Calculated properties

Crystal, Space group, System, Theory, Remark, Result
Cr4HfW, "F-43m, #216", "Cr-site Mn (MnCr), substituted fraction x = 1/16", rMS-RPBEl, doubtful: it includes the strain energy of another functional's geometry, substitution energy -0.1 eV
BrIMg2Se, "C2/m, #12", -, rVV10, -, bulk modulus B 28 GPa
Mn2Co2Ni2Au2N, Fmmm, -, SevenNet-l3i5 (machine-learned potential), -, E_form 0.0 eV per atom
Zn3SSeTe, Pm, -, HSE06 hybrid DFT, -, lattice parameter along the a axis 7.045 Å; length of lattice vector b 4.078 Å; unit cell dimension c 9.967 Å
CdSeTe4Zn4, "Cm, #8", -, DFT-LDA, -, calculated largest gap near E_F 0.859 eV; calculated HOMO-LUMO energy gap ΔE_HL 0.859 eV
Ge4Ir3Pt, "Pm, #6", "Ir-site Cu (CuIr) (site 1 of 3), substituted fraction x = 1/12", r2SCAN meta-GGA, -, substitution energy 0.4 eV
Ir2Si2Sr (100) surface, "I4/mmm, #139", 4.1 Å thick film, TASK, -, WF 3.7 eV
F6RuTl (11-20) surface, "R-3m, #166", 11.5 Å thick film, optPBE-vdW, -, electron affinity χ 7.3 eV
Ge2Pd2S4SeTe, "Cm, #8", -, HSE06 hybrid DFT, -, calculated electronic band gap 1.9 eV
MgYNiCu, F-43m, "(110) surface, 9.2 Å film", DFT (PBEsol), -, WF 3.1 eV
O4PtSn, "I4_1md, #109", "O-site N (NO) (next to 1 Pt and 2 Sn), substituted fraction x = 1/16", HISS, -, calculated largest gap near E_F 3.668 eV; calculated HOMO-LUMO energy gap ΔE_HL 3.668 eV; total spin moment per cell 1 Bohr magnetons; largest single-site spin moment (m_max) 0.733 Bohr magnetons
Ag4Br8CdHg, "Amm2, #38", -, HSE06 hybrid DFT, -, volume per atom 34 Å3/atom
Ta6VC7, R-3m, -, MACE-MPA-0 (machine-learned potential), -, E_form -0.6 eV per atom
InNbZr2 (110) surface, "P4/mmm, #123", 7.5 Å thick film, r2SCAN meta-GGA, -, WF 4.2 eV
Mo2RhNi, Pmmm, "neutral Ni-on-Mo antisite, 32-atom cell", r2SCAN meta-GGA, -, average nearest-neighbor outward relaxation at the defect site -0.029 Å; maximum host-atom displacement 0.046 Å
BaZn2Al, R-3m, "neutral Zn-on-Al antisite, 32-atom cell, from the pure elements", r2SCAN meta-GGA, -, formation enthalpy 0.0 eV